Simulation summary

Task: estimate the rev-vdW-DF2//r2SCAN+rVV10 result for the reaction [C2H3O2]* + Hf(NMe2)4 → NMe2* + [C2H3O2]Hf(NMe2)3 (Hf(NMe2)4 = tetrakis(dimethylamido)hafnium) at a full inhibitor layer of acetic acid (bound by AcOH + NH2* → C2H3O2* + NH3; 4.3 per nm²), less one molecule per cell, on non-crystalline Si₃N₄ with 4.3 surface NH₂ and 4.3 surface NH per square nanometer (in-plane cell area 1.16 nm²) (remark: not checked against measurements; its edge-sharing tetrahedra may be unusually reactive; one patch of a glass that a learned potential made; the separated products may be too high; the slab has a lower form).
Answer: ΔE, separated reactants → separated products -0.88 eV

Q: What does optB88-vdW//rev-vdW-DF2 give for CH₂NC(ads) → CHNC(ads) + H(ads) on CoSi(100) with mixed Co/Si termination (remark: the same calculation in rev-vdW-DF2 missed its lab check)?
A: The activation energy (E_a) relative to the adsorbed reactant state is 0.52 eV.

Task: estimate the PBEsol on HSE06 geometries result for the model's only O atom bonded to four Zr and one Al in the amorphous ZrO2 in a stack of a-ZrO₂-coated a-Al₂O₃ (remark: atoms' shifts narrowly missed their lab check; one small model of the interface).
Answer: initial-state O 1s BE shift vs. the mean BE inside a-ZrO₂ 0.21 eV

Q: What does PBEsol (partly with r2SCAN force constants) + T-matrix and Boltzmann transport give for boron at an interstitial site (Bᵢ) in hexagonal gallium nitride (1E20 defects/cc, defect charge +3, free-carrier scattering off) (remark: the same calculation in r2SCAN missed its lab check on dopants that give free carriers; the defect's scattering is probably a little low; from a small supercell, whose images affect the defect strongly; rough, as an atom is too loosely held to be harmonic; the force constants are rough)?
A: The mean defect-induced phonon scattering rate at 1 THz is 11 ns⁻¹, the mean defect-induced phonon scattering rate at 1.5 THz is 110 ns⁻¹, the mean defect-induced phonon scattering rate at 2 THz is 190 ns⁻¹, the mean defect-induced phonon scattering rate at 3 THz is 87 ns⁻¹, the mean defect-induced phonon scattering rate at 4 THz is 100 ns⁻¹ and the mean defect-induced phonon scattering rate at 6 THz is 120 ns⁻¹.